According to HSE06 on r²SCAN geometries, an O atom (bonded to 1 In, 2 Ga and 1 Zn; 2.89 Å from the defect) at interstitial H (charge -1; as a hydroxyl; nearest metals Ga at 2.3 Å, Zn at 2.4 Å, In at 2.6 Å, Zn at 2.9 Å and In at 3.0 Å) in low-density amorphous structure of InGaZnO4 at 4.75 grams per cubic centimetre (remark: such values missed their lab check; a learned potential made the glass; metals trap two of the electrons, and in HSE06 such forms are almost never as stable as charge +1) has a C_Q (e²qQ/h) of ¹⁷O of 3.08 MHz.